Simulation summary

According to transition-state theory with Eckart tunneling on ωB97M-V//ωB97X-D3(BJ), the exchange reaction WOCl$_{4}$(g) + SiH(CH$_{3}$)$_{3}$(g) → WH(O)Cl$_{3}$(g) + SiCl(CH$_{3}$)$_{3}$(g) (remark: not checked against measurements) has a common logarithm of the limiting high-pressure reaction probability per collision at 100 °C of -12.3, a common logarithm of the limiting high-pressure reaction probability per collision at 200 °C of -10.9, a common logarithm of the limiting high-pressure reaction probability per collision at 300 °C of -10.0 and a common logarithm of the limiting high-pressure reaction probability per collision at 400 °C of -9.3.
At the rev-vdW-DF2 with HSE06 band edges level, interstitial B in ferroelectric LiNbO3 (space group R3c) (with the pure elements as reservoirs) (remark: a lower state may be missing; not checked against measurements) shows a formation energy ΔE$_{f}$ with the Fermi level at the center of the bandgap of -3.30 eV and a lowest-formation-energy charge state at midgap of 3 e.
According to B2GP-PLYP-D3(BJ)//ωB97X-D3(BJ), the gas-phase ion-pair formation e⁻ + SbPhCl2 → SbCl2⁻ + Ph⁺ + e⁻ (remark: not checked against measurements; a ground state's spin is unsure) has a reaction threshold energy from thermochemistry at 0 K of 9.35 eV.
According to DFT-LDA, Be-doped anatase TiO$_{2}$ with 1 Be substituting for Ti and 1 oxygen vacancy per 16 formula units (lowest arrangement found, stress-free, space group P1, the ideal anatase cell's axes a ≤ b) (remark: not checked against measurements) has an a-axis length of 3.734 Å, a b-axis lattice constant of 3.742 Å, a cell length c of 9.506 Å, a V/f.u. of 33.20 Å3 and a largest cell-angle deviation Δθ$_{max}$ from 90° of 0.5 degrees.
At the r2SCAN meta-GGA level, an H atom (of a hydroxyl; nearest O at 0.989 and 1.84 Å; its O has In at 2.23 Å (which has 6 O), In at 2.25 Å (6 O), In at 2.36 Å (6 O)) at interstitial H (charge +1; as a hydroxyl; nearest metals In at 2.6 Å, In at 2.7 Å, In at 2.8 Å, In at 2.9 Å and In at 3.0 Å) in indium gallium oxide (amorphous, 3 In per 1 Ga) (remark: such values missed their lab check, which had only other elements; a learned potential made the glass; includes a lasting rearrangement of the glass) shows a ²H quadrupole coupling constant C_Q of 0.222 MHz and an asymmetry η$_{Q}$ of the quadrupole coupling tensor of 0.03.
According to rev-vdW-DF2, the reaction Al(CH3CH(CH2)CH3)2Br* → Al(CH3CH(CH2)CH3)2* + Br* on Al/Sc-terminated Al3Sc(111) (remark: this method missed its lab check; no saddle, as the path falls straight to the products) has a peak energy of the proposed reaction pathway with respect to the adsorbed reactant of 0.02 eV and an E$_{a}$,app along the proposed path (gas-phase reactant as reference) of -1.93 eV.
According to LAK on r²SCAN geometries, an In atom (bonded to 6 O at 2.05 to 2.42 Å) in reduced-density amorphous InGaZnO$_{4}$ (ρ = 5.24 g cm⁻³) (defect-free, quenched sample 5) (remark: such values missed their lab check, which had only other elements; a learned potential made the glass) has a nuclear quadrupole interaction constant C_Q(¹¹⁵In) of -269 MHz.
At the DD-PBE0 level, interstitial O in amorphous Ga2O3 (at a site where it rests at charge 0 as a peroxide ion, with O bonded to Ga at 1.93 Å, Ga at 1.95 Å, and O bonded to Ga at 1.93 Å, Fermi level at the conduction band minimum, against ½O2) (remark: a learned potential made the glass; not checked against measurements, and a related check on crystals missed; a single hole may be bound too weakly; one site in one model) shows an E$_{form}$, charge state -1 of -0.53 eV.
According to rev-vdW-DF2, the band of the Si-O stretch of OH bonded to Si (mixed with the bend of OH bonded to Si; motion of the slab's own bonds; 4 modes per cell) at the reacting site before the step O-H* + HfCp(NMe2)3 → O-Hf(C5H5)(NMe2)2* + HNMe2 on SiO$_{2}$(101) (α-cristobalite, 4.9 single silanols/nm²) (1.6 nm² cell) (remark: not checked against measurements) has an infrared intensity I$_{⊥}$ (per cell, field perpendicular to the surface plane) of 400 km/mol.
At the r²SCAN+rVV10 level, the reaction HBr(g) → HBr(surface, split or whole) on TiO$_{2}$(110) (rutile, initially clean) + 0.9 HBr(ads) per nm² (1.15 nm² cell) (remark: not checked against measurements; sensitive to the slab's thickness) shows a mean differential reaction energy over the range from zero to this coverage of -1.60 eV.
At the transition-state theory with Eckart tunneling on PBE0-D3(BJ)//ωB97X-D3(BJ) level, the gas-phase abstraction Ru(chd)(CO)3 + H → Ru(cyclo[CH2CHCHCHCHCH])(CO)3 + H2 (chd: 1,3-cyclohexadiene) (remark: not checked against measurements) shows a base-10 logarithm of the limiting high-pressure rate constant k$_{∞}$ in cm³ molecule⁻¹ s⁻¹ at 100 °C of -10.9, a base-10 logarithm of the limiting high-pressure rate constant k$_{∞}$ in cm³ molecule⁻¹ s⁻¹ at 200 °C of -10.8, a base-10 logarithm of the limiting high-pressure rate constant k$_{∞}$ in cm³ molecule⁻¹ s⁻¹ at 300 °C of -10.7 and a base-10 logarithm of the limiting high-pressure rate constant k$_{∞}$ in cm³ molecule⁻¹ s⁻¹ at 400 °C of -10.6.
At the TASK on r²SCAN geometries level, InP (F-43m) at a substitutional Se doping level of 6.1×10²⁰ cm⁻³ (P-site dopant fraction x = 3.12%) (periodic array of neutral dopants, at the undoped r2SCAN+rVV10 lattice, no spin-orbit coupling) (remark: the same calculation in HSE06 missed its lab check) shows a calculated doping-induced change in the separation of the host-like conduction and valence band edges of -0.039 eV.